Computed values

r2SCAN on r2SCAN+rVV10 geometries predicts that a surface Zr atom (bonded to 7 O, and to N of the adsorbate; 1.2 Å below the adsorbate-free surface's top heavy atom) beside the adsorbed product of the step O-H* + SiH2(NEt2)2 → O-SiH2(NEt2)* + HNEt2 on hydroxylated monoclinic ZrO2(-111), with 4.5 bridging OH per nm² (coverage 0.75 per nm²) (remark: the product may have lower forms) has a Bader charge on Zr in the ground state of 2.67 e and a Zr Bader charge (core-hole state, incl. hole charge) of 2.67 e.
r2SCAN gives a vacancy–magnesium defect pair (V_O–Mg_Hf) in HfZrO₄ (HZO) [Pc] (polar o-phase, (001) planes stacked Hf/Zr/Hf/Zr, q = 0, O site with 2 × d(Hf–O) of 2.04–2.13 Å and 1 × d(Zr–O) of 2.17 Å) a QTAIM charge of a single Zr atom 5.5 Å away from the defect centre of 2.67 e.
r2SCAN gives F on O's site next to Zr on Si's site in α-quartz SiO2 [P3221] (charge -1, atom: Zr with 3 O at 1.96 to 2.01 Å and 1 F at 1.99 Å, part of the defect) a ground-state Bader charge of Zr of 2.51 e.